We ran r2SCAN+rVV10 on NaLiBi2Se4 in R3m and found that its net moment is 0.0 μB/atom.
We ran r²SCAN on Hf12Ti35P in Amm2 and found that its density is 7.24 g/cm³, its energy above competing phases is 85 meV/atom, its cohesive energy is 5.08 eV/atom and its states at Fermi level is 0.82 per eV per atom.
When CuBeGaSeS2 in Cc is calculated with DD-r2SCANH with spin-orbit coupling, the calculated band gap is 2.8 eV.
We ran r2SCAN+rVV10 on Ba3Pd2O4Br2 in I4/mmm and found that its energy of formation is -2.0 eV/atom.